crystal, case, method, remark, smallest bond length d(Hf–O) [Å], largest bonded Hf–O distance [Å], Hf–N bond length to the adsorbate [Å]
"HfO₂ (amorphous, 6.7 surface OH per nm²)", "surface Hf atom (bonded to 6 O, and to N of the adsorbate; 3.3 Å below the adsorbate-free surface's top heavy atom) beside intact adsorbed 1,2,4-triazole, 0.84 nm⁻² coverage", r2SCAN+rVV10, "one small patch, and a learned potential made the glass", 2.01, 2.28, 2.46